According to r2SCAN molecular dynamics, a recoiling O atom in HfO2 (monoclinic baddeleyite structure, axes a < b < c, β = 99°, bonded to 4 Hf, 192-atom cell at 0 K, kicked along [0.99 -1 -0.94], 71° from pointing at a bonded neighbour, on a line that passes 0.1 Å from the O atom 3.6 Å ahead, one trajectory after a recoil of 14.3 eV) has a number of vacant Hf sites left of 0.00, a number of vacant O sites left of 1, a number of atoms left out of place (interstitial, shifted or on another element's site) of 2, a number of atoms that took a like atom's site of 2 and a final distance of the struck atom from its site of 3.6 Å.